Calculations on BaYbPBr in R3m with PET-OMat-S (machine-learned potential) (remark: doubtful: it relaxed to a cell whose proportions differ from the given one's by over 8%) yield a bulk elastic modulus of 34 GPa.
With PET-OMat-S (machine-learned potential), we obtain for MgIn2TiN4 in P-6m2 a bulk elastic modulus of 137 GPa.
With SevenNet-0 (machine-learned potential), we obtain for tetragonal AsBaFe₂P in I4mm a bulk elastic modulus of 65 GPa.
With PET-MAD-S 1.6 (machine-learned potential), we obtain for triclinic As₃Nb₂PTa₂ in P1 a bulk elastic modulus of 163 GPa.
Calculations on monoclinic Al₃As₃Ga₂InP₃ in Cm with GFN1-xTB (tight binding) yield a bulk elastic modulus of 62 GPa.
Calculations on hexagonal ordered Mg₁.₅Zn₀.₅In in P6̄2m with PBE yield a bulk elastic modulus of 40 GPa.
With PBE, we obtain for monoclinic AlInN₆Sc₄ in C2/m a bulk elastic modulus of 196 GPa.
With MACE-MPA-0 (machine-learned potential), we obtain for AuGaTe2 in R3m a bulk elastic modulus of 36 GPa.